DFT results

Formula & Method & Remark & Result \\
\hline
P4/mmm CoPt(100) contact to F-43m CdTe(110) & r2SCAN+rVV10 with HSE06 band edges & this method failed a lab check: a barrier's change between two metals on one substrate & electron barrier 0.202 eV; hole barrier 1.09 eV \\
Eu in contact with SiGe(110) & r2SCAN with HSE06 band edges & - & electron barrier 0.653 eV; hole barrier 0.382 eV \\
TiSi on Si(001), with segregated Li & r2SCAN with HSE06 band edges & this method failed a lab check: a barrier's change on adding atoms & electron barrier 0.343 eV; hole barrier 0.776 eV \\
Ir(111)/orthorhombic perovskite-structured CaZrO$_{3}$(001) & r2SCAN+rVV10 with HSE06 band edges & - & electron barrier 2.33 eV \\
Fm-3m CoSi2(110) on Cmc21 SrBi2Ta2O9(100) & r2SCAN+rVV10 with HSE06 band edges & this method failed a lab check: a barrier's change between two metals on one substrate & electron barrier 0.770 eV; hole barrier 2.97 eV \\
Pm-3n V3Si(111) on P63/mmc Al5C3N(0001) & r2SCAN+rVV10 with HSE06 band edges & this method failed a lab check: a barrier's change between two metals on one substrate & electron barrier 0.372 eV; hole barrier 1.93 eV \\
P4$_{2}$/mnm TaO$_{2}$(110) contact to P6$_{3}$/mmc Li$_{3}$P(0001) & r2SCAN+rVV10 with HSE06 band edges & this method failed a lab check: a barrier's change between two metals on one substrate & electron barrier -0.299 eV; hole barrier 1.58 eV \\
Cr$_{3}$Si in contact with ZnTe(110) & r2SCAN with HSE06 band edges & this method failed a lab check: a barrier's change between two contacts on one III–V crystal; this method failed a lab check: a barrier's change between two nitrides or other such compounds on Si or Ge & electron barrier 1.11 eV; hole barrier 0.847 eV \\
Fm-3m Cu(111) contact to Cmce BaB$_{2}$Se$_{6}$(001), coincidence cell 2 & r2SCAN+rVV10 with HSE06 band edges & this method failed a lab check: a barrier's change between two metals on one substrate & electron barrier 1.03 eV; hole barrier 1.56 eV \\
Pm-3m YMg(110) contact to Cm InGa$_{3}$N$_{4}$(010) [wurtzite (11-20)] & r2SCAN+rVV10 with HSE06 band edges & this method failed a lab check: a barrier's change between two metals on one substrate & electron barrier 0.288 eV; hole barrier 1.90 eV \\
GdSi on CdTe(001) & r2SCAN with HSE06 band edges & this method failed a lab check: a barrier's change between two contacts on one III–V crystal; this method failed a lab check: a barrier's change between two nitrides or other such compounds on Si or Ge; 4f levels left out & electron barrier 0.368 eV; hole barrier 0.875 eV \\
Cmcm Fe$_{3}$Al$_{2}$Si$_{4}$(010) contact to Fm-3m RbCl(100) & r2SCAN+rVV10 with HSE06 band edges & this method failed a lab check: a barrier's change between two metals on one substrate & electron barrier 1.04 eV; hole barrier 5.26 eV \\
Im-3m Nb(110) contact to Imma NiFe$_{2}$O$_{4}$(100) [spinel (110)] & r2SCAN+rVV10 with HSE06 band edges & this method failed a lab check: a barrier's change between two metals on one substrate & electron barrier 0.899 eV; hole barrier 1.61 eV \\
RuO$_{2}$(110)/1L-WSSe (S side down) contact & r2SCAN+rVV10 with HSE06 band edges & this method failed a lab check: a barrier's change between two contacts, against spectra & electron barrier 1.38 eV; hole barrier 0.546 eV \\
P2$_{1}$2$_{1}$2 Pd$_{7}$Se$_{4}$(010) contact to C2/c SrSiO$_{3}$(100), coincidence cell 2 & r2SCAN+rVV10 with HSE06 band edges & this method failed a lab check: a barrier's change between two metals on one substrate & electron barrier 3.04 eV; hole barrier 3.41 eV \\
Pm-3m NiAl(111) contact to Cccm SrGa$_{2}$Te$_{4}$(010) & r2SCAN+rVV10 with HSE06 band edges & this method failed a lab check: a barrier's change between two metals on one substrate & electron barrier -0.0332 eV; hole barrier 0.880 eV \\